PBEsol gives Ag diffusion along the Cu(111)/N-terminated TiN(111) coincidence interface (4:3 coincidence cell, rotation angle 30°, TiN strained by -2.4% and -2.4%) (remark: the same calculation in r2SCAN missed its lab check; an idealized interface) a migration barrier of the pair of substitutional Ag and a vacancy on Cu sites (along [-101]) of 0.98 eV and a migration barrier of the pair of substitutional Ag and a vacancy on Cu sites (along [1-21]) of 0.98 eV.